1. LaAl2Ge2 (P-3m1): r2SCAN meta-GGA plasma energy (a) 5.2 eV, plasma energy (c) 1.9 eV
2. BaRh2Sn2 (I4/mmm): PBEsol + SOC plasma energy 3.4 eV, root mean square Fermi speed 0.52 ×10⁶ m/s, coupling weighted logarithmic mean phonon energy 9.2 meV, coupling weighted root mean square phonon energy 12 meV, lambda times mean square phonon energy 42 meV², phonon energy below which half of lambda lies 8.3 meV
3. ScGe₂ (I4₁/amd, #141): r2SCAN meta-GGA plasma energy 5.1 eV, root mean square Fermi speed 0.68 ×10⁶ m/s, states of both spins at Fermi level 0.39 per eV per atom, electron phonon coupling lambda 0.53, transport electron phonon coupling 0.55, phonon energy below which half of the transport coupling lies 17 meV
4. L12 ScPt₃: r2SCAN meta-GGA plasma energy 5.0 eV, root mean square Fermi speed 0.45 ×10⁶ m/s, states of both spins at Fermi level 0.75 per eV per atom, electron phonon coupling lambda 0.33, transport electron phonon coupling 0.35, phonon energy below which half of the transport coupling lies 13 meV
5. Sr2Cu6P5 (I4/mmm): r2SCAN meta-GGA plasma energy 3.1 eV, root mean square Fermi speed 0.55 ×10⁶ m/s, states of both spins at Fermi level 0.19 per eV per atom, electron phonon coupling lambda 0.39, transport electron phonon coupling 0.34, phonon energy below which half of the transport coupling lies 10 meV
6. BaZn2Si2 (I4/mmm): r2SCAN meta-GGA plasma energy 3.9 eV, root mean square Fermi speed 0.86 ×10⁶ m/s, coupling weighted logarithmic mean phonon energy 18 meV, coupling weighted root mean square phonon energy 23 meV, lambda times mean square phonon energy 160 meV², phonon energy below which half of lambda lies 17 meV
7. LuNi₂Al₃ (P6/mmm, #191): r2SCAN meta-GGA plasma energy 4.3 eV, root mean square Fermi speed 0.54 ×10⁶ m/s, coupling weighted logarithmic mean phonon energy 19 meV, coupling weighted root mean square phonon energy 25 meV, lambda times mean square phonon energy 150 meV², phonon energy below which half of lambda lies 20 meV
8. Pd₅Al₃ (Pbam, #55): r2SCAN meta-GGA plasma energy (a) 3.5 eV, plasma energy (b) 4.0 eV, plasma energy (c) 4.1 eV
9. YPtAs (P6₃/mmc, #194): PBEsol + SOC plasma energy 3.0 eV, root mean square Fermi speed 0.54 ×10⁶ m/s, coupling weighted logarithmic mean phonon energy 7.9 meV, coupling weighted root mean square phonon energy 12 meV, lambda times mean square phonon energy 54 meV², phonon energy below which half of lambda lies 8.2 meV
10. Zr₂Zn₃Ga₃ (Pmmm, #47): r2SCAN meta-GGA plasma energy (a) 5.5 eV, plasma energy (b) 5.4 eV, plasma energy (c) 5.2 eV
11. Ca₃Ni₄Si₄ (I-43m, #217): r2SCAN meta-GGA plasma energy 3.2 eV, root mean square Fermi speed 0.32 ×10⁶ m/s, states of both spins at Fermi level 0.64 per eV per atom, electron phonon coupling lambda 0.37, transport electron phonon coupling 0.37, phonon energy below which half of the transport coupling lies 22 meV
12. Y₂IrAl₄Ge₂ (I4/mmm, #139): r2SCAN meta-GGA plasma energy 3.2 eV, root mean square Fermi speed 0.59 ×10⁶ m/s, coupling weighted logarithmic mean phonon energy 18 meV, coupling weighted root mean square phonon energy 21 meV, lambda times mean square phonon energy 100 meV², phonon energy below which half of lambda lies 18 meV
13. Sc₃GeSe₂ (Immm, #71): r2SCAN meta-GGA plasma energy (a) 3.8 eV, plasma energy (b) 4.2 eV, plasma energy (c) 3.8 eV
14. ScZr₃Sn₂C₂ (P3m1, #156): r2SCAN meta-GGA plasma energy (a) 4.7 eV, plasma energy (c) 2.7 eV
15. LaCuGa3 (I4mm): r2SCAN meta-GGA plasma energy 4.7 eV, root mean square Fermi speed 0.72 ×10⁶ m/s, states of both spins at Fermi level 0.31 per eV per atom, electron phonon coupling lambda 0.40, transport electron phonon coupling 0.39, phonon energy below which half of the transport coupling lies 13 meV
16. TaW (Pm-3m, #221): r2SCAN meta-GGA plasma energy 8.1 eV, root mean square Fermi speed 0.72 ×10⁶ m/s, states of both spins at Fermi level 0.81 per eV per atom, electron phonon coupling lambda 0.46, transport electron phonon coupling 0.40, phonon energy below which half of the transport coupling lies 18 meV
17. PtSnSi (R-3m, #166): PBEsol + SOC plasma energy 6.5 eV, root mean square Fermi speed 0.91 ×10⁶ m/s, coupling weighted logarithmic mean phonon energy 8.8 meV, coupling weighted root mean square phonon energy 15 meV, lambda times mean square phonon energy 150 meV², phonon energy below which half of lambda lies 8.0 meV
18. KAu₅ (P6/mmm, #191): PBEsol + SOC plasma energy (a) 4.7 eV, plasma energy (c) 5.9 eV
19. Au5Sn (R32): r2SCAN meta-GGA plasma energy 6.6 eV, root mean square Fermi speed 1.07 ×10⁶ m/s, states of both spins at Fermi level 0.27 per eV per atom, electron phonon coupling lambda 0.58, transport electron phonon coupling 0.60, phonon energy below which half of the transport coupling lies 5.5 meV
20. La₂Rh₂Ga (Cmce, #64): r2SCAN meta-GGA plasma energy 3.2 eV, root mean square Fermi speed 0.32 ×10⁶ m/s, states of both spins at Fermi level 0.83 per eV per atom, electron phonon coupling lambda 1.48, transport electron phonon coupling 1.41, phonon energy below which half of the transport coupling lies 6.9 meV
21. LuCoC₂ (Amm2, #38): r2SCAN meta-GGA plasma energy 2.6 eV, root mean square Fermi speed 0.26 ×10⁶ m/s, coupling weighted logarithmic mean phonon energy 34 meV, coupling weighted root mean square phonon energy 49 meV, lambda times mean square phonon energy 770 meV², phonon energy below which half of lambda lies 36 meV
22. Ba₂CuAu (Pmc2₁, #26): PBEsol + SOC plasma energy (a) 2.4 eV, plasma energy (b) 2.3 eV, plasma energy (c) 1.9 eV
23. MgPdAu₂ (P4/mmm, #123): r2SCAN meta-GGA plasma energy 5.7 eV, root mean square Fermi speed 1.05 ×10⁶ m/s, states of both spins at Fermi level 0.18 per eV per atom, electron phonon coupling lambda 0.13, transport electron phonon coupling 0.14, phonon energy below which half of the transport coupling lies 10 meV
24. Pd₃Se₂ (R32, #155): r2SCAN meta-GGA plasma energy 3.4 eV, root mean square Fermi speed 0.48 ×10⁶ m/s, coupling weighted logarithmic mean phonon energy 14 meV, coupling weighted root mean square phonon energy 17 meV, lambda times mean square phonon energy 75 meV², phonon energy below which half of lambda lies 16 meV
25. La2Cu2In (P4/mbm): r2SCAN meta-GGA plasma energy 3.4 eV, root mean square Fermi speed 0.39 ×10⁶ m/s, states of both spins at Fermi level 0.69 per eV per atom, electron phonon coupling lambda 0.69, transport electron phonon coupling 0.76, phonon energy below which half of the transport coupling lies 7.6 meV
26. La₅Ru₂ (C2/c, #15): r2SCAN meta-GGA plasma energy 2.0 eV, root mean square Fermi speed 0.22 ×10⁶ m/s, states of both spins at Fermi level 0.91 per eV per atom, electron phonon coupling lambda 0.87, transport electron phonon coupling 0.88, phonon energy below which half of the transport coupling lies 7.4 meV
27. LuAgSn (P-62m): PBEsol + SOC plasma energy 2.0 eV, root mean square Fermi speed 0.47 ×10⁶ m/s, states of both spins at Fermi level 0.15 per eV per atom, electron phonon coupling lambda 0.12, transport electron phonon coupling 0.13, phonon energy below which half of the transport coupling lies 10 meV
28. HfZrC₂ (R-3m, #166): PBEsol + SOC plasma energy (a) 3.2 eV, plasma energy (c) 3.2 eV
29. hexagonal WC: PBEsol + SOC plasma energy 3.0 eV, root mean square Fermi speed 0.49 ×10⁶ m/s, states of both spins at Fermi level 0.15 per eV per atom, electron phonon coupling lambda 0.15, transport electron phonon coupling 0.16, phonon energy below which half of the transport coupling lies 67 meV
30. Sc₃RhAl₃Si₂ (P-62m, #189): r2SCAN meta-GGA plasma energy 2.8 eV, root mean square Fermi speed 0.41 ×10⁶ m/s, coupling weighted logarithmic mean phonon energy 24 meV, coupling weighted root mean square phonon energy 27 meV, lambda times mean square phonon energy 220 meV², phonon energy below which half of lambda lies 23 meV
31. Sr₂PdAuAs₂ (P-6m2, #187): PBEsol + SOC plasma energy 3.6 eV, root mean square Fermi speed 0.72 ×10⁶ m/s, states of both spins at Fermi level 0.22 per eV per atom, electron phonon coupling lambda 0.23, transport electron phonon coupling 0.23, phonon energy below which half of the transport coupling lies 12 meV
32. YB₁₂ (Fm-3m, #225): r2SCAN meta-GGA plasma energy 5.4 eV, root mean square Fermi speed 1.09 ×10⁶ m/s, states of both spins at Fermi level 0.07 per eV per atom, electron phonon coupling lambda 0.28, transport electron phonon coupling 0.31, phonon energy below which half of the transport coupling lies 42 meV